crystal, symmetry, case, theory, result
AuCrF7, P-1, -, r2SCAN+U+rVV10, density 5.62 g/cm³; energy above competing phases 46 meV/atom
Ga₂InAuO₆, Cm, -, DFT (r2SCAN), formation energy -1.38 eV per atom
Zn₂Gd₂O₅, I4̄2d, -, DFT (r2SCAN), volume 13.9 Å³ per atom
Zr₃CsF₁₃, R3̄m, -, hybrid DFT (HSE06), computed least direct gap 8.02 eV
Sn₂Ni₄Lu(100), I4/mcm, ISPIN = 1, DFT (r2SCAN), work function 3.96 eV
Co₂B, P6₂22, -, DFT (r2SCAN), bulk modulus 282 GPa
V₈La₄SrBa₃O₂₄, P4/mmm, -, DFT (r2SCAN), magnetic moment 0.00 μB per atom
AlMn₃Ta₂, R3̄m, -, DFT (r2SCAN), magnetic moment 0.00 μB per atom